Calculated properties

We ran r2SCAN on an O atom (neighbours Zn at 1.93 Å (which has 4 O), Zn at 2.05 Å (4 O), In at 2.16 Å (6 O), In at 2.23 Å (6 O); 5.12 Å from the defect) at interstitial H (charge 0; as H on metal; nearest metals Zn at 1.7 Å, Zn at 1.7 Å, In at 2.8 Å, Zn at 3.0 Å and In at 3.0 Å) in amorphous indium zinc oxide with an atomic In:Zn ratio of 1:5 (remark: a learned potential made the glass; the structure isn't a minimum in HSE06; this form is never the stable one in HSE06) and found that its integrated s spin density within the atom's PAW sphere is 0.002 electrons and its p component of the local spin magnetization in the PAW sphere is 0.073 electrons. We ran HSE06 on r2SCAN geometries on an O atom (neighbours Ga at 1.90 Å (which has 3 O), Zn at 1.97 Å (4 O), In at 2.19 Å (5 O), In at 2.32 Å (5 O); 2.32 Å from the defect) at an O vacancy (charge +1; the missing O was bonded to 1 In, 1 Ga and 2 Zn; nearest metals Ga at 1.6 Å, In at 2.1 Å, Zn at 2.5 Å, Zn at 2.5 Å and Zn at 3.7 Å) in amorphous InGaZnO4 cooled from the melt at 3 K/ps (remark: a learned potential made the glass; this form is never the stable one in HSE06) and found that its integrated s spin density within the atom's PAW sphere is 0.008 electrons and its p component of the local spin magnetization in the PAW sphere is 0.050 electrons. When a Ga atom (neighbours O at 1.86, 1.91, 1.91 and 1.92 Å; nearest metal Ga at 2.82 Å; 1.78 Å from the defect) at an O vacancy holding one H (charge 0; as H on metal; the missing O was bonded to 3 Ga; nearest metals Ga at 1.4 Å, Ga at 1.8 Å, Ga at 2.6 Å, Ga at 3.4 Å and Ga at 3.5 Å) in amorphous form of Ga2O3 is calculated with r2SCAN (remark: a learned potential made the glass; this form is never the stable one in HSE06), the integrated s spin density within the atom's PAW sphere is 0.018 electrons, the p component of the local spin magnetization in the PAW sphere is 0.033 electrons and the d-orbital spin population in the atom's PAW sphere is 0.020 electrons. When an O atom (neighbours Zn at 1.99 Å (which has 4 O), Zn at 2.06 Å (4 O), In at 2.10 Å (5 O), In at 2.12 Å (4 O); 2.98 Å from the defect) at an O vacancy holding one H (charge 0; as H on metal; the missing O was bonded to 1 In and 3 Zn; nearest metals Zn at 1.7 Å, In at 1.9 Å, Zn at 2.1 Å, Zn at 2.6 Å and Zn at 3.5 Å) in amorphous oxide with a metal composition of In:Ga:Zn = 1:1:2 is calculated with HSE06 on r2SCAN geometries (remark: a learned potential made the glass; it may ionize in a larger cell; this form is never the stable one in HSE06), the integrated s spin density within the atom's PAW sphere is 0.006 electrons and the p component of the local spin magnetization in the PAW sphere is 0.043 electrons. We ran HSE06 on r2SCAN geometries on a Zn atom (neighbours O at 1.93, 1.98, 2.00 and 2.01 Å; nearest metal In at 2.97 Å; 3.75 Å from the defect) at interstitial H (charge 0; as H on metal; nearest metals Zn at 1.7 Å, Ga at 2.5 Å, In at 2.8 Å, Ga at 2.9 Å and In at 2.9 Å) in amorphous In-Ga-Zn oxide (In:Ga:Zn = 3:2:1) (remark: a learned potential made the glass; this form is never the stable one in HSE06) and found that its integrated s spin density within the atom's PAW sphere is -0.001 electrons, its p component of the local spin magnetization in the PAW sphere is 0.000 electrons and its d-orbital spin population in the atom's PAW sphere is 0.004 electrons. When a Ga atom (neighbours O at 1.83, 1.86 and 1.88 Å; nearest metal Ga at 3.12 Å; 1.86 Å from the defect) with the most spin in its sphere at an O vacancy (charge +1; the missing O was bonded to 3 Ga; nearest metals Ga at 1.9 Å, Ga at 2.1 Å, Ga at 2.4 Å, Ga at 2.8 Å and Zn at 3.1 Å) in amorphous gallium zinc oxide with an atomic Ga:Zn ratio of 2:1 is calculated with HSE06 on r2SCAN geometries (remark: a learned potential made the glass; this form is never the stable one in HSE06), the integrated s spin density within the atom's PAW sphere is 0.097 electrons, the p component of the local spin magnetization in the PAW sphere is 0.097 electrons and the d-orbital spin population in the atom's PAW sphere is 0.012 electrons. When an In atom (neighbours O at 2.08, 2.09, 2.15, 2.20 and 2.32 Å; nearest metal Zn at 2.99 Å; 4.6 Å from the defect) at an O vacancy (charge +1; the missing O was bonded to 2 In and 2 Zn; nearest metals In at 1.8 Å, Zn at 1.8 Å, Zn at 2.4 Å, In at 2.4 Å and Zn at 3.7 Å) in amorphous oxide with a metal composition of In:Ga:Zn = 2:1:3 is calculated with r2SCAN (remark: a learned potential made the glass; it may ionize in a larger cell; this form is never the stable one in HSE06), the integrated s spin density within the atom's PAW sphere is 0.005 electrons, the p component of the local spin magnetization in the PAW sphere is 0.002 electrons and the d-orbital spin population in the atom's PAW sphere is 0.001 electrons. When a Zn atom (neighbours O at 2.03, 2.03, 2.03 and 2.18 Å; H at 1.81 Å; nearest metal Ga at 3.03 Å; 1.81 Å from the defect) at interstitial H (charge 0; as H on metal; nearest metals Zn at 1.7 Å, Zn at 1.8 Å, Ga at 3.2 Å, Ga at 3.3 Å and Ga at 3.3 Å) in amorphous gallium zinc oxide with an atomic Ga:Zn ratio of 1:1 is calculated with r2SCAN (remark: a learned potential made the glass; the structure isn't a minimum in HSE06; this form is never the stable one in HSE06), the integrated s spin density within the atom's PAW sphere is 0.002 electrons, the p component of the local spin magnetization in the PAW sphere is 0.013 electrons and the d-orbital spin population in the atom's PAW sphere is 0.043 electrons. We ran HSE06 on r2SCAN geometries on an In atom (neighbours O at 2.08, 2.17, 2.21, 2.23, 2.28 and 2.37 Å; nearest metal Zn at 3.11 Å; 6.29 Å from the defect) at an O vacancy holding one H (charge 0; as H on metal; the missing O was bonded to 3 Ga; nearest metals Ga at 1.9 Å, Ga at 1.9 Å, Ga at 2.5 Å, Ga at 3.3 Å and Ga at 3.3 Å) in amorphous oxide with a metal composition of In:Ga:Zn = 1:3:2 (remark: a learned potential made the glass; this form is never the stable one in HSE06) and found that its integrated s spin density within the atom's PAW sphere is 0.002 electrons, its p component of the local spin magnetization in the PAW sphere is 0.000 electrons and its d-orbital spin population in the atom's PAW sphere is 0.000 electrons. When an O atom (neighbours Zn at 1.94 Å (which has 4 O), Zn at 1.98 Å (4 O), Zn at 2.08 Å (4 O), In at 2.13 Å (3 O); 4.25 Å from the defect) at an O vacancy holding one H (charge 0; as H on metal; the missing O was bonded to 2 In and 2 Zn; nearest metals Zn at 2.0 Å, In at 2.1 Å, In at 2.4 Å, Zn at 3.0 Å and Zn at 3.1 Å) in amorphous In-Zn oxide (In:Zn = 1:3) is calculated with r2SCAN (remark: a learned potential made the glass; this form is never the stable one in HSE06), the integrated s spin density within the atom's PAW sphere is 0.004 electrons and the p component of the local spin magnetization in the PAW sphere is 0.062 electrons. We ran HSE06 on r2SCAN geometries on an In atom (neighbours O at 2.12, 2.12 and 2.16 Å; H at 2.25 Å; nearest metal In at 3.11 Å; 1.95 Å from the defect) with the most spin in its sphere at an O vacancy holding one H (charge 0; as H on metal; the missing O was bonded to 3 In; nearest metals In at 2.0 Å, In at 2.2 Å, In at 2.4 Å, Zn at 3.4 Å and Zn at 3.5 Å) in amorphous oxide with a metal composition of In:Ga:Zn = 3:1:2 (remark: a learned potential made the glass; it may ionize in a larger cell; this form is never the stable one in HSE06) and found that its integrated s spin density within the atom's PAW sphere is 0.250 electrons, its p component of the local spin magnetization in the PAW sphere is 0.070 electrons and its d-orbital spin population in the atom's PAW sphere is -0.001 electrons. When an O atom (neighbours In at 2.11 Å (which has 4 O), In at 2.18 Å (6 O), In at 2.24 Å (6 O), In at 2.49 Å (7 O); 3.71 Å from the defect) at an O vacancy (charge +1; the missing O was bonded to 4 In; nearest metals In at 2.2 Å, In at 2.3 Å, In at 2.4 Å and In at 2.7 Å) in amorphous In-Ga-Zn oxide (In:Ga:Zn = 10:1:1) is calculated with r2SCAN (remark: a learned potential made the glass; it may ionize in a larger cell; this form is never the stable one in HSE06), the integrated s spin density within the atom's PAW sphere is 0.003 electrons and the p component of the local spin magnetization in the PAW sphere is 0.031 electrons.